DFT results

Task: estimate the vdW-DF-cx result for NaAg4Cl5 (I4/mmm).
Answer: directional harmonic mean hole mass ⟨1/mh*⟩⁻¹ 0.798 m_0

Task: estimate the optB88-vdW result for an atomically thin sheet of PdN2O6 (#14) (1L).
Answer: directional harmonic mean hole mass ⟨1/mh*⟩⁻¹ 3.201 m_0

Q: What does r²SCAN-L give for an atomically thin sheet of AlGeTe3 (#162) (N = 2 layers)?
A: The directional harmonic mean hole mass ⟨1/mh*⟩⁻¹ is 0.258 m_0.

Q: What does r²SCAN+D3(BJ) give for ZrSn2S4Se2 (C2/m)?
A: The directional harmonic mean hole mass ⟨1/mh*⟩⁻¹ is 0.496 m_0.

Q: What does r²SCAN+rVV10 give for InAlSeS (#62)?
A: The directional harmonic mean hole mass ⟨1/mh*⟩⁻¹ is 0.413 m_0 and the ΔE_mix vs. Pnma InAlS2 and Pnma InAlSe2 is -17.26 meV atom⁻¹.

Q: What does rSCAN give for CdInGaGeN4 (#82)?
A: The directional harmonic mean hole mass ⟨1/mh*⟩⁻¹ is 0.275 m_0 and the ΔE_mix vs. I-42m CdIn2GeN4 and I-42m CdGa2GeN4 is -6.531 meV atom⁻¹.

Task: estimate the r²SCAN+D3(BJ) result for CuC4N2H4Cl2 (#12) (remark: doubtful).
Answer: directional harmonic mean hole mass ⟨1/mh*⟩⁻¹ 1.867 m_0

Task: estimate the r²SCAN result for MgZnSe2 (#33).
Answer: directional harmonic mean hole mass ⟨1/mh*⟩⁻¹ 0.463 m_0